Computed values

formula & system & method & result \\
\hline
TS1 for H3O⁺ acid hydrolysis of the Si-Ge bond in SiH2(OH)-GeH3, a SiGe cluster model, in water & 3 further explicit waters, etchant at 1 mol/L, direct path with no adduct; at this point: Si-O forms, Si-Ge breaks and H transfer & B3LYP-D4/C-PCM & Si-Ge distance (bond to the leaving group) 3.235 Å; magnitude of the imaginary frequency 70 cm-1; Si-O distance (forming bond) 1.696 Å; angle between the forming bond and the bond to the leaving group 177 degrees \\
third transition state in the aqueous cleavage of the Si-Ge bond of Si(OH)-Ge at a corner of a ten-atom cage cut from silicon and capped with H, as on a (111) face, with Si elsewhere (a cluster model of SiGe) by F⁻ & 3 further explicit waters, etchant at 1 mol/L, associative path; at this point: H transfer & B3LYP-D4/C-PCM & Si-Ge distance (bond to the leaving group) 4.111 Å; magnitude of the imaginary frequency 1440 cm-1 \\
second transition state in Si-Ge bond breaking of SiH2(OH)-GeH3 (a SiGe cluster) by H3O⁺-driven acid hydrolysis in water & 3 further explicit waters, etchant at 1 mol/L, direct path with no adduct; at this point: 2 H transfers & B3LYP-D4/C-PCM & Si-Ge distance (bond to the leaving group) 4.085 Å; magnitude of the imaginary frequency 944 cm-1 \\
second TS of NH3-promoted hydrolytic Si–Ge bond scission in aqueous SiH(GeH3)2-GeH3 (a molecular model of SiGe) & 3 further explicit waters, etchant at 1 mol/L, direct path with no adduct; at this point: H transfer & B3LYP-D4/C-PCM & Si-Ge distance (bond to the leaving group) 4.099 Å; magnitude of the imaginary frequency 1300 cm-1 \\